Computed values

## AlBiFe₂O₆ (P4/mmm, tetragonal)
revTPSS results
magnetization M: 0.6 μB/atom

## Co₂Nb₂TiW (I4mm, tetragonal), -1.5% equibiaxial strain in (001)
r2SCAN meta-GGA results
mean atomic volume: 14 A^3/atom

## InNi₂PdSb (P3m1, trigonal), +2% equibiaxial strain in (0001)
r2SCAN meta-GGA results
mean atomic volume: 17 A^3/atom

## As₄BeMgPbSn (C2, monoclinic), ordered I4̄ structure
MACE-MPA-0 (machine-learned potential) results
mean atomic volume: 26 A^3/atom

## In4BiS3 (I4/mmm)
r2SCAN meta-GGA results
mean atomic volume: 25 A^3/atom

## C₁₀H₆As₄Te₄ (Fmmm, orthorhombic)
rVV10 results
lowest Γ-point phonon frequency excluding acoustic modes (imaginary reported as negative): -90.42 1/cm

## SnZr₂ (I4/mmm, tetragonal)
OFR2 results
mean atomic volume: 22 A^3/atom

## LaAg2InO2Se2 (P4mm)
r2SCAN meta-GGA results
crystallographic density D_x: 7.191 g/cm³
mean nearest-neighbor separation: 2.506 Å
lattice parameter a: 4.028 Å
unit cell dimension c: 9.383 Å
mean distance d_avg of the 4 nearest atoms from the In site: 2.208 Å